First-principles data

* gaseous GaMe(O2CH)⁺, singlet, cation of: (formato)(methyl)gallium: ωB97X-D3(BJ) r(Ga-C) (center to ligand) 1.910 Å, r(Ga-O) (center to ligand) 1.932 Å, angle subtended at Ga by C and O 146 degrees, O–Ga–O interatomic angle 68 degrees
* surface reaction Al(CH3)2I_ads → Al(CH3)I_ads + CH3_ads over Mo(321): harmonic transition-state theory on rev-vdW-DF2 (remark: this method missed its lab check on barriers; the saddle is mainly another motion than the bond's breaking; a reactant or product has no intact minimum; further bonds break past the saddle) log10 of the forward rate constant in s⁻¹ at 200 °C 12.5, log10 of the forward rate constant in s⁻¹ at 300 °C 12.5, log10 of the forward rate constant in s⁻¹ at 400 °C 12.6, log10 of the reaction probability per incident gas molecule at 300 °C 0.0
* amorphous InGaZnO4 (a-InGaZnO4), O atom (bonded to 3 In and 1 Zn; 2.54 Å from the defect) at an O vacancy holding two H (charge 0; as one H on metal and a hydroxyl; the missing O was bonded to 3 In; nearest metals In at 2.0 Å, In at 2.1 Å, In at 2.3 Å, Zn at 3.0 Å and Zn at 3.2 Å): HSE06 on r²SCAN geometries (remark: such values missed their lab check; a learned potential made the glass; it may ionize in a larger cell; includes a lasting rearrangement of the glass) NQCC C_Q for ¹⁷O 1.93 MHz
* non-crystalline HfAl2O5, reaction Hf-O + HF → Hf-F + H-O of one molecule with one Hf-O bond, at one 2.23 Å bond picked as typical, with the attacked Hf bonded to 5 O, and the leaving O to 1 Al and 2 Hf at angles of 100° and 140° to the bond: r²SCAN+rVV10 (remark: this method missed its lab check on reaction energies; a learned potential made the glass; other bonds change too; the search is unsure in glasses with a metal; the molecule falls apart with no barrier) ΔrG at 25 °C and gas partial pressures of 1 bar each 0.67 eV, ΔrG at 400 °C and gas partial pressures of 1 bar each 1.26 eV, ΔrG at 900 °C and gas partial pressures of 1 bar each 2.04 eV